First-principles data

crystal & space group & system & lab value & functional & remark & result \\
\hline
GeSb2Se2Te2 & R3m, rhombohedral & 2D form, 1 layer & - & HSE & doubtful & ionization energy 6.24 eV \\
AgInSe2 & P4/nmm & - & AgInSe2 (I-42d): formation enthalpy -241.8 kJ/mol & r²SCAN & doubtful: it includes the strain energy of another functional's geometry & formation energy -0.39 eV/atom \\